Computed values

crystal; space group; system; method; remark; result
OH-terminated α-cristobalite SiO₂(101) with 4.9 OH nm⁻² as single silanols; -; "reaction Ge-O-H* + GaMe3 → Ge-O-GaMe2* + CH4 (next cycle's ligand exchange; following O-H* + GeCl4 → O-GeCl3* + HCl and then O-GeCl3* + H2O → O-GeCl2(OH)* + HCl and then O-GeCl2(OH)* + H2O → O-GeCl(OH)2* + HCl and then O-GeCl(OH)2* + H2O → O-Ge(OH)3* + HCl; the grafted Ge is bonded to one O of the surface), calculated in a cell of 1.63 square nanometers"; r2SCAN+rVV10; charges from the smooth valence density; "QTAIM charge on the reacting O atom at the transition state -1.25 e; QTAIM charge on the reacting H atom at the transition state 0.47 e; QTAIM charge on the reacting Ga atom at the transition state 1.38 e; QTAIM charge on the reacting C atom at the transition state -0.50 e"
TiSi; Pnma, orthorhombic; helium trapped by the silicon vacancy, He adjacent to 3 Ti; PBEsol on rescaled r2SCAN geometries; not checked against measurements; "binding energy E_b between the vacancy and the He interstitial (zero-point vibrations omitted, positive if binding is favourable) 2.74 eV; E_b(He–vacancy) for interstitial He (positive = bound, incl. r²SCAN ZPE) 2.75 eV"
ZrSi₂; Cmcm, orthorhombic; unsupported 1.19-nm-thick nanosheet with (110) faces, made, 20-layer slab, Si-terminated on both sides, outermost Si–Si interlayer spacing 0.37 Å before relaxation, transport along [001] at 300 K, projected onto atomic spheres; r²SCAN; -; "fraction of the ballistic conductance carried by layer 1 from the top (Si) 7.2 %; fraction of the ballistic conductance carried by layer 2 from the top (Si) 4.2 %; fraction of the ballistic conductance carried by layer 3 from the top (Si) 5.9 %; fraction of the ballistic conductance carried by layer 4 from the top (Zr) 8.6 %; fraction of the ballistic conductance carried by layer 5 from the top (Zr) 10.0 %; fraction of the ballistic conductance carried by layer 6 from the top (Si) 2.3 %"
the gas-phase abstraction Ta(CH3)3Cl2 + H → Ta(CH2)(CH3)2Cl2 + H2; -; -; PBE0-D3(BJ)//ωB97X-D3(BJ); the same calculation in ωB97M-V missed its lab check on activation energies; 298 K activation enthalpy for the doublet channel measured from the separated-reactant asymptote 16.0 kJ/mol
gaseous SnH2(OH)2; -; name: dihydridodihydroxotin; binary-encounter-Bethe (BEB) theory on G0W0 levels//ωB97X-D3(BJ); not checked against measurements; "k_ion (Maxwellian electrons, k_BT = 2 eV) 1.3e-16 m³/s; k_ion (Maxwellian electrons, k_BT = 3 eV) 1.3e-15 m³/s; k_ion (Maxwellian electrons, k_BT = 5 eV) 9.7e-15 m³/s; k_ion (Maxwellian electrons, k_BT = 10 eV) 5.5e-14 m³/s"
GaN; -; Mg–Mn complex (Mg_Ga–Mn_Ga), charge 0, spin 3/2, about Cs symmetry, nucleus: Mn with 4 N at 1.81 to 1.94 Å, part of the defect and with the most spin; PBEsol on HSE06 geometries; not checked against measurements; nuclear quadrupole coupling constant of ⁵⁵Mn 66.4 MHz
HCHO* → HCO* + H* on Cp-precovered Mo(110) (2.3 Cp/nm²); -; 1.75 nm² of surface per periodic cell; harmonic transition-state theory on rev-vdW-DF2; "this method missed its lab check on clean surfaces' barriers; any barrier to entering the layer is left out"; log10(reaction probability per collision from the gas) at 300 °C, site blocking by the layer ignored 0.0
aqueous-phase [Co(C₈H₄O₄)(H₂O)₅]; -; "octahedral, quartet, ligand bound by 1 carboxyl O; ligand, in any protonation state: phthalate"; B3LYP-D4/C-PCM with no outer waters; -; "Co–O(carboxyl) bond length 2.044 Å; d_min(Co–OH2) 2.117 Å; length of the longest cobalt–water bond 2.155 Å"
a single In adatom at a B step (with a triangular microfacet) of Ir(111); -; -; transition-state theory on RPBE with r2SCAN+rVV10's prefactor; "the same calculation in r2SCAN+rVV10 missed its lab check on barriers; only a scale, as the barrier is under 3 kT"; "single-path rate of adatom descent at the step via the hopping mechanism at 250 °C 6.5e+10 s⁻¹; single-path rate of adatom descent at the step via the hopping mechanism at 400 °C 1.2e+11 s⁻¹"
ordered Hf₀.₅Zr₀.₅O₂; Pc, monoclinic; F–F complex (F_O–F_O), polar orthorhombic phase, Hf and Zr in alternate (001) planes, charge +1, spin 1/2, on the O site with 1 Hf and 2 Zr at a mean 2.11 Å and the O site with 2 Hf and 1 Zr at a mean 2.11 Å, about C1 symmetry, nucleus: Zr with 7 O at 2.03 to 2.30 Å, 3.47 Å from the atom with the most spin; HSE; this charge is never the stable one; "spin density integrated over the atom's Voronoi cell 0.008 electrons; PAW-sphere s spin population of the atom 0.002 electrons; atomic d spin population ρ_d (PAW sphere) 0.006 electrons"
MgAl₂O₄ spinel; -; Ru atom occupying an Al lattice site; DD-RSH-CAM; -; "zero-phonon line for electron capture in charge state +1 5.23 eV; d_FC (electron capture, initial charge state +1) 1.08 eV; avg. phonon energy (e⁻ capture at q = +1) 91 meV; lower bound on the Huang–Rhys factor S for electron capture in charge state +1 11.9; classical NMP barrier (e⁻ capture, initial charge state +1) 3.97 eV; peak photon energy emitted if electron capture by the +1 charge state is radiative 4.15 eV"
an O vacancy near the interface of nitrided SiO2 on Si(110); -; 3.4 Å into the amorphous SiO2 from interface 1, at a site bonded to 2 Si; HISS; "one site in one model; one charge is only metastable; the same calculation in HSE06 missed its lab check"; "defect level (+2/0) above E_V of silicon -0.53 eV; defect level (+1/0) above E_V of silicon -1.27 eV"
amorphous In-Ga-Zn-O (In:Ga:Zn = 1:3:6); -; "O atom (bonded to 1 In, 1 Ga and 2 Zn; 2.68 Å from the defect) at an O vacancy holding one H (charge -1; as H on metal; the missing O was bonded to 3 In and 1 Zn; nearest metals In at 2.1 Å, Zn at 2.3 Å, In at 2.4 Å, In at 2.4 Å and In at 3.1 Å)"; LAK on r2SCAN geometries; "such values missed their lab check; a learned potential made the glass; it may ionize in a larger cell; metals trap two of the electrons, and in HSE06 such forms are almost never as stable as charge +1"; ¹⁷O quadrupole coupling constant (C_Q) -1.47 MHz
diamond (C); -; As interstitial, minimum-energy geometry along the jump path; r²SCAN; "a rival form or path lies close; this method missed its lab check"; "relaxation volume of the defect with charge -1, electron chemical potential at the VBM 22.8 Å3; ΔV_rel (q = -1, E_F = E_C) 22.0 Å3"
fluorite CaF₂; -; Na atom occupying a Ca lattice site, spin magnetic moments of 1 and 0 μB in charge states 0 and -1, respectively; HSE; -; "acceptor ionization energy (-/0) 1.21 eV; trap depth E_c − E_t (-/0) 8.23 eV"
missing O atom near the interface of an Al₂SiO₅ film on GaN(0001); -; depth 4.0 Å in a-Al₂SiO₅ from interface 1 (Ga-face GaN (0001) against Al₂SiO₅), site coordinated by 2 Al and 1 Si; HSE; "one site in one model; this method missed its lab check"; isotropic hyperfine coupling constant A_iso of the 27Al nucleus with the most spin density, charge state +1 1498.3 MHz
InGaZnO₄ (amorphous); -; reaction In-O + HBr → In-Br + H-O of one molecule with one In-O bond, at a representative 2.08 Å In–O bond, with the attacked In coordinated by 6 O, and the leaving O by 2 Ga and 2 In at 104°, 122° and 131° to that bond; r2SCAN+rVV10; "a learned potential made the glass; the molecule falls apart with no barrier; the attacked bond doesn't fully break"; calculated zone-center band gap of the reacted supercell 1.39 eV
Pca2₁ Hf₀.₂₅Zr₀.₇₅O₂ with 3.12% Ba on cation sites, compensated by vacancies on 1.56% of O sites; -; zero stress, one Zr₂₄Hf₇BaO₆₃ special quasirandom structure (SQS); r2SCAN+rVV10; -; "effective coordination number (ECN) of Ba 7.0; mean bond length around Ba 2.600 Å; effective coordination number (ECN) of Zr 6.6; mean bond length around Zr 2.143 Å; effective coordination number (ECN) of Hf 6.7; mean bond length around Hf 2.132 Å"
ZnS; F4̄3m, cubic; Cl replacing S at a full screw dislocation, Burgers vector 1/2⟨110⟩, line along ⟨110⟩, core structure: shuffle set, in the middle of a six-membered ring, one defect per 15.2 Å of line; HSE06 on r2SCAN geometries; not checked against measurements; "ground-state charge of the core-segregated defect with E_F at the middle of the band gap 1 e; most stable charge state in the bulk with the Fermi level at mid-gap 1 e; charge transition level ε(+1/-1) at the dislocation core, relative to the bulk VBM 2.84 eV"
cubic Sc₂O₃; -; Vac_Sc-mediated La_Sc diffusion, path: the lowest for long-range travel, charge -3; r²SCAN; "a rival form or path lies close; it may have changed its form; not checked against measurements"; activation energy for migration in the most favorable orientation, (001) biaxial strain of +2% 2.802 eV
the aqueous oxidation of the Ge-Ge bond of Ge(OH)3-GeH3 (a cluster model of germanium) by ClO⁻; -; 3 further explicit waters, etchant at 1 mol/L, an alternative to the lowest path found, multistep oxidation; LC-ωPBE-D3(BJ)/SMD//B3LYP-D4; "this method missed its lab check; only the oxidant's O transfer was searched, and its Cl transfer may be much faster; ωB97M-V's barriers for Ge and SiGe are far above those from measured etch rates"; ΔG‡ at 25 °C (maximum rise in G from the reactants or any prior minimum) 110.1 kJ/mol
anatase TiO2 (I41/amd) with Ta on 1.56% of the Ti sites (4.6×10²⁰ cm⁻³); -; periodic array of neutral dopants, at the undoped r2SCAN lattice, no spin-orbit coupling; LAK on r2SCAN geometries; the same calculation in HSE06 missed its lab check; "optical effective mass for the same electron doping modeled by a rigid Fermi-level shift in the undoped host 0.801 m_0; unscreened ħω_p (undoped host, rigid bands, same electron concentration) 0.887 eV"
zinc-blende GaP; F-43m; Ag on Ga's site, in its lowest form at each charge; DD-r2SCAN; not checked against measurements; "lowest principal value of the force dipole tensor at defect charge q = -1, Fermi level at the top of the valence band (positive when it dilates the crystal) -2.5 eV; intermediate principal value of the force dipole tensor (elastic dipole, positive for dilation of the crystal) in the -1 charge state, E_F at the valence band top 5.0 eV; most positive principal value of the elastic dipole tensor for charge state -1, Fermi level pinned at the VBM (positive for an expansive defect) 5.0 eV"
Ta at the Σ17 (410)[001] symmetric-tilt GB of fcc Cu; -; segregant areal density 1.26 nm^-2; GGA-PBEsol; the same calculation in r2SCAN missed its lab check; most negative segregation energy among the sites, from the most stable site in bulk Cu (negative = attractive) -1.09 eV
interstitial H near the Si(111)/Si₃N₄ interface; -; depth of 0.6 Å in amorphous Si₃N₄ from interface 1, 1 N neighbor(s) in charge state +1, 1 Si neighbor(s) in charge state -1; r²SCAN; "one site in one model; one charge is only metastable; the same calculation in HSE06 missed its lab check"; defect level (+1/-1) above E_V of silicon 0.78 eV
cubic In₂O₃; -; indium–oxygen divacancy (Vac_In–Vac_O), In site, CN = 6 (O), d_avg = 2.19 Å, M = 1 μB (q = 0), 0 μB (q = -1); HISS; "one charge is never the lowest (negative U); the host also self-traps holes; such values missed their lab check"; "E_em for hole capture at q = -1 (vertical, if radiative) 0.66 eV; E_opt (vertical), hole photoionization to the valence band from charge 0 3.28 eV"
single H-for-Rh substitution 0.2 Å under the mixed Al–Rh termination of RhAl(110); -; H displaced to one side of the vacant site, energy includes forming the vacancy; BEEF-vdW on rescaled rev-vdW-DF2 geometries; the same calculation in rev-vdW-DF2 missed its lab check on pure metals; "replacement energy of Rh by H, with ½ H₂(g) as the H source and solid Rh as the Rh reservoir 1.54 eV; segregation energy E_seg with respect to the same type of site at a depth of 4.3 Å (negative if this site is favoured) -1.47 eV"
reactant complex (RC) for the insertion reaction SiH₂Cl₂ + GeH₂ → GeH₂ClSiH₂Cl in the gas phase; -; singlet state; ωB97X-D3(BJ); -; "Si–Cl distance (bond broken in the reaction) 2.08 Å; Si-Cl Mayer bond order (bond broken by the reaction) 1.00; silicon–germanium distance for the bond that the reaction forms 3.41 Å; Mayer bond order (MBO) of the Si–Ge bond created during the reaction 0.09; germanium–chlorine distance for the bond that the reaction forms 2.63 Å; Mayer bond order (MBO) of the Ge–Cl bond created during the reaction 0.30"
GaSb (F-43m) with Ge on 3.12% of the Sb sites (5.5×10²⁰ cm⁻³); -; periodic array of neutral dopants, at the undoped r2SCAN+rVV10 lattice, no spin-orbit coupling; TASK on r2SCAN geometries; the same calculation in HSE06 missed its lab check; "blue shift of the absorption edge 0.471 eV; m*_opt (holes) 0.308 m_0; bare free-carrier plasmon energy 1.57 eV"
wurtzite AlN; P63mc; Mg on Al's site next to O on N's site, charge +1, spin 1/2, about Cs symmetry, nucleus: Mg with 3 N at 1.98 to 2.21 Å and 1 O at 2.02 Å, part of the defect, 2.21 Å from the atom with the most spin; HSE; the sign means little, as η is near 1; "magnesium-25 quadrupole coupling constant eQV_zz/h -17.6 MHz; asymmetry parameter η 0.98"
amorphous In-Zn oxide (In:Zn = 1:1); -; "Zn atom (neighbours O at 1.93, 1.96 and 2.11 Å; H at 1.70 Å; nearest metal Zn at 2.62 Å; 1.7 Å from the defect) at interstitial H (charge -1; as H on metal; nearest metals Zn at 1.7 Å, Zn at 1.7 Å, Zn at 2.1 Å, In at 3.4 Å and Zn at 3.5 Å)"; r²SCAN; "such values missed their lab check; a learned potential made the glass; usually not the lowest form at this charge; includes a lasting rearrangement of the glass; the sign means little, as η is near 1"; "electric quadrupole interaction constant C_Q(⁶⁷Zn) 14.0 MHz; electric field gradient asymmetry parameter 0.95"
an O vacancy near the interface of HfO2/SiO2 on Si(001); -; 1.8 Å into the amorphous HfO2 from interface 3, the second interface of SiO2 with HfO2, at a site bonded to 3 Hf; TASK; "one site in one model; a lower structure may be missing; the same calculation in HSE06 missed its lab check"; effective electron correlation energy, U_eff, of the defect in charge state +1 0.31 eV